Calculated properties

compound; case; functional; remark; ΔE_ads for the molecularly adsorbed state (negative = stable) [eV]
La₂O₃(0001) (hexagonal, hydroxylated, 10.0 OH/nm²); MoF6 adsorbed, A = 1.20 nm² per cell; HSE06-D3(BJ)//r²SCAN+rVV10; "not checked against measurements; includes a surface proton's move; the slab has a lower form; the surface has many forms, and lower ones may exist"; -3.62
bare W(110) surface; "HfCl4 adsorbed on a full inhibitor layer of (3-aminopropyl)triethoxysilane (bound by APTES → SiC7H18NO2* + C2H5O*; 1.3 per nm²), less one molecule per cell,, A = 1.48 nm² per cell"; optB88-vdW//r²SCAN+rVV10; not checked against measurements; -2.98
dimerized (100) face of Si₀.₅Ge₀.₅ (2×1 reconstruction, every dimer atom singly H-terminated); RuO4 adsorbed, A = 1.22 nm² per cell; optB88-vdW//r²SCAN+rVV10; "not checked against measurements; a lower, reacted state exists; one random arrangement of the alloy"; -0.51
methylated amorphous SiO2 (a model of SiOCH), with 2.8 Si-CH3 and 1.4 OH per nm²; bis(N,N'-diisopropylacetamidinato)cobalt adsorbed, 1.45 nm² cell; optB88-vdW//r²SCAN+rVV10; "not checked against measurements; one patch of a glass that a learned potential made; the slab may have a lower form"; -1.45
bare Ru(0001) surface; "HfCl4 adsorbed on a full inhibitor layer of CF3C2H4SH (bound by CF3C2H4SH → C3H4SF3* + ½ H2; 5.7 per nm²), less one molecule per cell,, A = 1.57 nm² per cell"; r²SCAN+rVV10; "not checked against measurements; the reference layer relaxed to a lower form"; -0.43
bare Co(0001) surface; "MoCl5 adsorbed on a full inhibitor layer of ethanol (bound by EtOH → C2H5O* + ½ H2; 5.4 per nm²), A = 1.47 nm² per cell"; r²SCAN+rVV10; "not checked against measurements; it binds more strongly between the inhibitors; the adsorbed precursor is ionized, so this holds only at about one per cell"; -1.90
bare Mo(110); "(cyclopentadienyl)indium adsorbed on a full inhibitor layer of butanethiol (bound by BuSH → C4H9S* + ½ H2; 5.9 per nm²), 1.54 nm² cell"; rev-vdW-DF2//r²SCAN+rVV10; not checked against measurements; -0.25
clean TiSi₂(001) with the C54 structure; "H2O adsorbed on a full inhibitor layer of acetic acid (bound by AcOH → C2H3O2* + H*; 3.2 per nm²), A = 1.57 nm² per cell"; rev-vdW-DF2//r²SCAN+rVV10; "r2SCAN+rVV10 missed its lab check on layers' densities and losses; includes a rearrangement of the surface; the slab has a lower form"; -0.78
bare TiN(100); "Mo(CO)6 adsorbed on a full inhibitor layer of pyridine (bound by pyridine → C5H4N* + ½ H2; 4.5 per nm²), less one molecule per cell,, 1.78 nm² cell"; optB88-vdW//r²SCAN+rVV10; "not checked against measurements; its electronic state is in doubt"; -0.66
half-monolayer Cl adsorbed in the fourfold hollows of Cu(100) (c(2×2) overlayer); HfCl4 adsorbed, A = 1.01 nm² per cell; r²SCAN+rVV10; not checked against measurements; -0.45
bare amorphous HfO₂ substrate; tetrakis(tert-butoxo)hafnium adsorbed, A = 1.19 nm² per cell; rev-vdW-DF2//r²SCAN+rVV10; "this method missed its lab check on desorption; crowded by its periodic images; one patch of a glass that a learned potential made"; -2.98
native oxide of tungsten, modeled as amorphous WO₃ with 4.1 OH per nm²; "H2 adsorbed on a full inhibitor layer of 3-hexyne (bound by hexyne + H* → C6H11*; 2.7 per nm²), A = 1.46 nm² per cell"; rev-vdW-DF2//r²SCAN+rVV10; "r2SCAN+rVV10 missed its lab check on layers' densities and losses; one patch of a glass that a learned potential made"; -0.04
AlN(0001), with NH2 on three in four of the top Al atoms and NH3 on the rest, carrying the product of N-H* + Ru(dmpd)2 → N-Ru(dmpd)* + Hdmpd; H2 adsorbed, A = 1.00 nm² per cell; r²SCAN+rVV10; "not checked against measurements; the polar slab has an unscreened field; the precursor's own reaction is doubtful; the reference surface relaxed to a lower form"; -0.07
hydroxylated wurtzite ZnO(0001) (5.6 bridging OH/nm²); tricarbonyl(2,3-dimethylbutadiene)ruthenium adsorbed, A = 1.08 nm² per cell; optB88-vdW//r²SCAN+rVV10; "not checked against measurements; a lower, reacted state exists; the polar slab has an unscreened field"; -0.86
amorphous Si₃N₄ with 4.3×10¹⁴ cm⁻² NH₂ and 4.3×10¹⁴ cm⁻² NH; "HfCl4 adsorbed on a full inhibitor layer of phenol (bound by phenol → C6H5O* + H*; 1.7 per nm²), less one molecule per cell,, A = 1.16 nm² per cell"; ωB97M-V//r²SCAN+rVV10; "not checked against measurements; one patch of a glass that a learned potential made; the slab has a lower form"; -2.14
bare Ir(111) surface; "bis(ethylcyclopentadienyl)ruthenium adsorbed on a full inhibitor layer of (dimethylamino)trimethylsilane (bound by SiMe3(NMe2) → SiC5H14N* + ½ H2; 1.9 per nm²), less one molecule per cell,, A = 1.59 nm² per cell"; r²SCAN+rVV10; not checked against measurements; -1.33
bare tetragonal W₂N(001) (β-Mo₂N structure type); "MoO2Cl2 adsorbed on a full inhibitor layer of (dimethylamino)trimethylsilane (bound by SiMe3(NMe2) → SiC5H14N* + ½ H2; 2.0 per nm²), less one molecule per cell,, A = 1.46 nm² per cell"; rev-vdW-DF2//r²SCAN+rVV10; "not checked against measurements; a better pose may have been missed; its electronic state is in doubt; the slab has a lower form"; -5.15
amorphous Si2N2O with 1.7 NH2, 3.4 OH and 3.4 NH per nm²; "tetrakis(dimethylamido)hafnium adsorbed on a full inhibitor layer of (dimethylamino)trimethylsilane (bound by SiMe3(NMe2) + H* → SiC3H9* + C2H7N; 2.5 per nm²), less one molecule per cell,, 1.18 nm² cell"; optB88-vdW//r²SCAN+rVV10; "not checked against measurements; one patch of a glass that a learned potential made; the slab has a lower form"; -1.13
hydroxylated monoclinic ZrO₂(1̄11) facet bearing 4.5 bridging OH groups per square nanometer; "tricarbonyl(trimethylenemethane)ruthenium adsorbed on a full inhibitor layer of ethanol (bound by EtOH + OH* → C2H5O* + H2O; 4.5 per nm²), less one molecule per cell,, A = 1.33 nm² per cell"; optB88-vdW//r²SCAN+rVV10; not checked against measurements; -0.96
wurtzite CoO(0001) with 5.7 bridging OH per nm² (a model of cobalt's native oxide), carrying the product of RuCp2 → C10H9Ru* + H* (by C-H scission, and then H2O leaves to the gas, taking the surface's OH with it); H2 adsorbed, A = 1.40 nm² per cell; optB88-vdW//r²SCAN+rVV10; "not checked against measurements; the precursor's own reaction is doubtful; this method nearly closes the oxide's gap"; -0.10
amorphous MoO₃ with 4.1 × 10¹⁴ OH/cm² (model of Mo native oxide); "MoO2Cl2 adsorbed on a full inhibitor layer of ethanol (bound by EtOH + OH* → C2H5O* + H2O; 3.4 per nm²), A = 1.46 nm² per cell"; HSE06-D3(BJ)//r²SCAN+rVV10; "not checked against measurements; one patch of a glass that a learned potential made"; -0.84
bare Pt(111) surface; "H2O adsorbed on a full inhibitor layer of acetic acid (bound by AcOH → C2H3O2* + ½ H2; 7.2 per nm²), A = 1.67 nm² per cell"; r²SCAN+rVV10; "this method missed its lab check on layers' densities and losses; includes a rearrangement of the surface"; -0.68